According to TASK, O-deficient site (V_O) with added S close to the a-La2O3/a-SiO2 interface (1.8 Å into the a-La2O3 from interface 1) (remark: one site in one model; shallow levels aren't counted; the passivant doesn't stay bonded at the defect; the defect moves or rebonds away from this site; includes a wider rearrangement of the stack; a more oxidized form may be more stable; its depth differs with its charge; a broken-symmetry spin state) has a lowest-formation-energy charge state with the Fermi level at the valence band edge of amorphous La2O3 of 6 e and a stable charge q with the Fermi energy at the amorphous La2O3 conduction-band edge of -2 e.

According to B3LYP-D4/C-PCM, the first intermediate in the aqueous cleavage of the Si-Si bond of SiF3-SiH2PH2 (a cluster model of phosphorus-doped silicon) by OH⁻ (3 further explicit waters, etchant at 1 mol/L, associative path; at this point: adduct) has a Si(central)–Si(leaving) bond length of 2.350 Å, a silicon–oxygen distance in the new bond of 1.659 Å and an angle of the new bond relative to the bond to the leaving group of 121 degrees.